DFT results

| formula | case | theory | remark | initial-state ΔBE(O 1s) vs. the O mean in the defect-free film [eV] | change in the atom's initial-state O 1s binding energy on introducing the defect [eV] |
|---|---|---|---|---|---|
| amorphous InGaZnO4 of low density (4.75 g/cm³) | O atom (bonded to 3 In; 3.29 Å from the defect) at an O vacancy (charge 0; the missing O was bonded to 2 In, 1 Ga and 1 Zn; nearest metals Ga at 2.0 Å, Zn at 2.5 Å, In at 2.6 Å, In at 2.9 Å and Zn at 3.3 Å) | r2SCAN | not checked against measurements; a learned potential made the glass; with the core hole its sign may differ | -0.53 | 0.03 |